First-principles data

1. pristine NiSi(010) in the Pnma setting with b as the smallest lattice parameter, surface Ni atom (bonded to 4 Si, and to 2 C of the adsorbate; 0.2 Å above the adsorbate-free surface's top heavy atom) beside intact adsorbed CoCp(CO)2, at a coverage of 0.89/nm²: PBEsol ΔSCF on r2SCAN+rVV10 geometries (remark: its lab check passed, but had no case like this; the thin slab distorts; the surface is metastable, as it has a lower form; partly dissociated, with a bond stretched by over 18%; its calibration, in a metal, may not carry over; a bond of the surface opens) core-level Ni 2p3/2 binding energy (from the Fermi level, calibrated to one measured line) 853.06 eV
2. clean (110) surface of NiAl, surface Ni atom (bonded to 6 Al and 4 Ni, and to Si of the adsorbate; 0.1 Å below the adsorbate-free surface's top heavy atom) beside reacted SiMeCl3 (split into CH3Cl2Si (on Ni) and Cl (on Al and Ni)), at a coverage of 1.08/nm²: RPBE ΔSCF on r2SCAN+rVV10 geometries (remark: its lab check passed, but had no case like this; other products may be lower) core-level Ni 2p3/2 binding energy (from the Fermi level, calibrated to one measured line) 853.48 eV, core-level Ni 2p3/2 binding-energy shift (relative to the substrate's own line) 0.61 eV